Simulation summary

Calculations on rhombohedral HfTiCN (R3m, No. 160) with LAK (remark: doubtful: it includes the strain energy of another functional's geometry) yield an energy of formation of -1.43 eV/atom. With optB88-vdW, we obtain for Ge2BiSb3Te8 (R3m) an energy of formation of -0.15 eV/atom. With DFT-LDA, we obtain for trigonal AlGa5Sb6 (P31m, No. 157) an energy of formation of -0.15 eV/atom. With r2SCAN meta-GGA, we obtain for NbW2C3 (P-6m2) (P3m1 order with 33% unlike pairs) an energy of formation of -0.13 eV/atom. Calculations on cubic Cd2CoTeO6 (Fm-3m, No. 225) with revTPSS (remark: doubtful: it includes the strain energy of another functional's geometry) yield an energy of formation of -0.78 eV/atom. Calculations on orthorhombic Al2In4P3As3 (Pmm2, No. 25) with PET-OMAD-S (machine-learned potential) yield an energy of formation of -0.28 eV/atom. Calculations on orthorhombic TiW2ZrSi4 (Pmm2, No. 25) with LAK (remark: doubtful: it includes the strain energy of another functional's geometry) yield an energy of formation of -0.12 eV/atom. Calculations on rhombohedral NiCoO4 (R-3m, No. 166) with PBE+D3(BJ) yield an energy of formation of -0.78 eV/atom. With SevenNet-0 (machine-learned potential), we obtain for NaCl-type GaSb an energy of formation of 0.02 eV/atom. In the lab, GaSb (F-43m) shows a formation enthalpy of -41.8 kJ/mol (298 K). With SevenNet-0 (machine-learned potential), we obtain for HfTaW (Imma) an energy of formation of -0.10 eV/atom. Calculations on monoclinic NiPtRu2Si4 (Pm, No. 6) with DFT (PBEsol) yield an energy of formation of -0.67 eV/atom. With DFT (PBE), we obtain for monoclinic Al4In3P5As2 (Cm, No. 8) an energy of formation of -0.42 eV/atom.